First-principles data

Calculations on the gas-phase abstraction Cu(iPr-amd) + H → Cu(CH3CH(CH3)NC(CH2)NCH(CH3)CH3) + H2 (iPr-amd: N,N'-diisopropylacetamidinate) with transition-state theory with Eckart tunneling on PW6B95-D3(BJ)//ωB97X-D3(BJ) (remark: not checked against measurements) yield a log10 of the bimolecular rate constant in cm³/(molecule·s) at 100 °C (high-pressure limit) of -13.9, a log10 of the bimolecular rate constant in cm³/(molecule·s) at 200 °C (high-pressure limit) of -13.4, a log10 of the bimolecular rate constant in cm³/(molecule·s) at 300 °C (high-pressure limit) of -12.9 and a log10 of the bimolecular rate constant in cm³/(molecule·s) at 400 °C (high-pressure limit) of -12.6.
Calculations on the metathesis reaction CuCl + Al(C2H5)3 → Cu(C2H5) + Al(C2H5)2Cl in the gas phase with transition-state theory with Eckart tunneling on PW6B95-D3(BJ)//ωB97X-D3(BJ) (remark: not checked against measurements; in ωB97M-V at 300 °C it's limited by collisions, so only an upper bound; overstated, as the saddle lies below the reactants; the pair may be trapped as a complex) yield a log10 of the bimolecular rate constant in cm³/(molecule·s) at 100 °C (high-pressure limit) of -9.5, a log10 of the bimolecular rate constant in cm³/(molecule·s) at 200 °C (high-pressure limit) of -9.5, a log10 of the bimolecular rate constant in cm³/(molecule·s) at 300 °C (high-pressure limit) of -9.4 and a log10 of the bimolecular rate constant in cm³/(molecule·s) at 400 °C (high-pressure limit) of -9.4.
With transition-state theory with Eckart tunneling on PW6B95-D3(BJ)//ωB97X-D3(BJ), we obtain for the gas-phase oxidative addition IrCl(CO)2 + SiH2Cl2 → Ir(SiH2Cl)Cl2(CO)2 (remark: the same calculation in ωB97M-V missed its lab check on rates; overstated, as the saddle lies below the reactants; may be far slower at low pressure) a log10 of the bimolecular rate constant in cm³/(molecule·s) at 100 °C (high-pressure limit) of -11.1, a log10 of the bimolecular rate constant in cm³/(molecule·s) at 200 °C (high-pressure limit) of -12.1, a log10 of the bimolecular rate constant in cm³/(molecule·s) at 300 °C (high-pressure limit) of -12.7 and a log10 of the bimolecular rate constant in cm³/(molecule·s) at 400 °C (high-pressure limit) of -13.1.
Calculations on the vapor-phase conversion of Rh(CH2CHCH2)3 to Rh(CH3N(CH3)NH)(CH2CHCH2)2 by protonolysis with (CH3)2NNH2 (byproduct CH3CHCH2) with transition-state theory with Eckart tunneling on PW6B95-D3(BJ)//ωB97X-D3(BJ) (remark: the same calculation in ωB97M-V missed its lab check on rates) yield a log10 of the bimolecular rate constant in cm³/(molecule·s) at 100 °C (high-pressure limit) of -26.5, a log10 of the bimolecular rate constant in cm³/(molecule·s) at 200 °C (high-pressure limit) of -24.4, a log10 of the bimolecular rate constant in cm³/(molecule·s) at 300 °C (high-pressure limit) of -23.1 and a log10 of the bimolecular rate constant in cm³/(molecule·s) at 400 °C (high-pressure limit) of -22.1.
With transition-state theory with Eckart tunneling on PW6B95-D3(BJ)//ωB97X-D3(BJ), we obtain for the gas-phase abstraction HfI4 + CH3 → HfI3 + CH3I (remark: not checked against measurements; in ωB97M-V at 300 °C it's limited by the products' separation, so only an upper bound; part of the path wasn't followed, so the barrier may be higher; strong spin-orbit coupling is left out) a log10 of the bimolecular rate constant in cm³/(molecule·s) at 100 °C (high-pressure limit) of -24.5, a log10 of the bimolecular rate constant in cm³/(molecule·s) at 200 °C (high-pressure limit) of -20.9, a log10 of the bimolecular rate constant in cm³/(molecule·s) at 300 °C (high-pressure limit) of -18.7 and a log10 of the bimolecular rate constant in cm³/(molecule·s) at 400 °C (high-pressure limit) of -17.1.
Calculations on the gas-phase ligand exchange Cu(Me-amd) + Al(CH3)3 → Cu(CH3) + Al(Me-amd)(CH3)2 (Me-amd: N,N'-dimethylacetamidinate) with transition-state theory with Eckart tunneling on ωB97M-V//ωB97X-D3(BJ) (remark: not checked against measurements; in ωB97M-V at 300 °C it's limited by collisions, so only an upper bound; overstated, as the saddle lies below the reactants) yield a log10 of the bimolecular rate constant in cm³/(molecule·s) at 100 °C (high-pressure limit) of -9.5, a log10 of the bimolecular rate constant in cm³/(molecule·s) at 200 °C (high-pressure limit) of -9.4, a log10 of the bimolecular rate constant in cm³/(molecule·s) at 300 °C (high-pressure limit) of -9.4 and a log10 of the bimolecular rate constant in cm³/(molecule·s) at 400 °C (high-pressure limit) of -9.4.
Calculations on the gas-phase reaction Hf(CH3)2Cp2 + SiCl(OSiH3)3 → Hf(CH3)Cp2Cl + Si(CH3)(OSiH3)3 (second reactant: a molecular model of a chloride; surface modeled: silica) with transition-state theory with Eckart tunneling on r²SCAN-D4//ωB97X-D3(BJ) (remark: not checked against measurements; part of the path wasn't followed, so the barrier may be higher) yield a log10 of the bimolecular rate constant in cm³/(molecule·s) at 100 °C (high-pressure limit) of -34.3, a log10 of the bimolecular rate constant in cm³/(molecule·s) at 200 °C (high-pressure limit) of -30.9, a log10 of the bimolecular rate constant in cm³/(molecule·s) at 300 °C (high-pressure limit) of -28.7 and a log10 of the bimolecular rate constant in cm³/(molecule·s) at 400 °C (high-pressure limit) of -27.1.
With transition-state theory with Eckart tunneling on ωB97M-V//ωB97X-D3(BJ), we obtain for the gas-phase oxidative addition CoCp(CO) + CH4 → CoH(CH3)Cp(CO) (remark: this method missed its lab check on rates; needs a change of spin, so may be far slower; may be far slower at low pressure) a log10 of the HPL rate coefficient (cm³ molecule⁻¹ s⁻¹) on the singlet PES at 100 °C of -26.6, a log10 of the HPL rate coefficient (cm³ molecule⁻¹ s⁻¹) on the singlet PES at 200 °C of -23.9, a log10 of the HPL rate coefficient (cm³ molecule⁻¹ s⁻¹) on the singlet PES at 300 °C of -22.1 and a log10 of the HPL rate coefficient (cm³ molecule⁻¹ s⁻¹) on the singlet PES at 400 °C of -20.8.
With transition-state theory with Eckart tunneling on PBE0-D3(BJ)//ωB97X-D3(BJ), we obtain for the gas-phase silylation Ta(CH3)3Cl2 + SiH4 → Ta(SiH3)(CH3)2Cl2 + CH4 (remark: not checked against measurements) a log10 of the bimolecular rate constant in cm³/(molecule·s) at 100 °C (high-pressure limit) of -28.6, a log10 of the bimolecular rate constant in cm³/(molecule·s) at 200 °C (high-pressure limit) of -25.4, a log10 of the bimolecular rate constant in cm³/(molecule·s) at 300 °C (high-pressure limit) of -23.3 and a log10 of the bimolecular rate constant in cm³/(molecule·s) at 400 °C (high-pressure limit) of -21.7.
Calculations on the reaction Ir(CH2CHCH2)(CO)3(g) + SiH4(g) → Ir(SiH3)(CO)3(g) + CH3CHCH2(g) with transition-state theory with Eckart tunneling on ωB97M-V//ωB97X-D3(BJ) (remark: not checked against measurements; part of the path wasn't followed, so the barrier may be higher; one step's saddle wasn't found in DFT) yield a log10 of the bimolecular rate constant in cm³/(molecule·s) at 100 °C (high-pressure limit) of -21.0, a log10 of the bimolecular rate constant in cm³/(molecule·s) at 200 °C (high-pressure limit) of -19.3, a log10 of the bimolecular rate constant in cm³/(molecule·s) at 300 °C (high-pressure limit) of -18.1 and a log10 of the bimolecular rate constant in cm³/(molecule·s) at 400 °C (high-pressure limit) of -17.3.
With transition-state theory with Eckart tunneling on PW6B95-D3(BJ)//ωB97X-D3(BJ), we obtain for the gas-phase reaction Hf(CH3)2Cp2 + SiH(OSiH3)3 → Hf(Si(OSiH3)3)(CH3)Cp2 + CH4 (second reactant: a molecular model of a hydride; surface modeled: silica) (remark: not checked against measurements) a log10 of the bimolecular rate constant in cm³/(molecule·s) at 100 °C (high-pressure limit) of -31.0, a log10 of the bimolecular rate constant in cm³/(molecule·s) at 200 °C (high-pressure limit) of -28.2, a log10 of the bimolecular rate constant in cm³/(molecule·s) at 300 °C (high-pressure limit) of -26.3 and a log10 of the bimolecular rate constant in cm³/(molecule·s) at 400 °C (high-pressure limit) of -24.9.
With transition-state theory with Eckart tunneling on PW6B95-D3(BJ)//ωB97X-D3(BJ), we obtain for the gas-phase oxidative addition MoCp2 + SiH2Cl2 → MoH(SiHCl2)Cp2 (remark: the same calculation in ωB97M-V missed its lab check on rates; needs a change of spin, so may be far slower; may be far slower at low pressure) a log10 of the high-pressure-limit rate constant (cm³ molecule⁻¹ s⁻¹) for the triplet pathway at 100 °C of -14.9, a log10 of the high-pressure-limit rate constant (cm³ molecule⁻¹ s⁻¹) for the triplet pathway at 200 °C of -14.9, a log10 of the high-pressure-limit rate constant (cm³ molecule⁻¹ s⁻¹) for the triplet pathway at 300 °C of -14.9 and a log10 of the high-pressure-limit rate constant (cm³ molecule⁻¹ s⁻¹) for the triplet pathway at 400 °C of -14.9.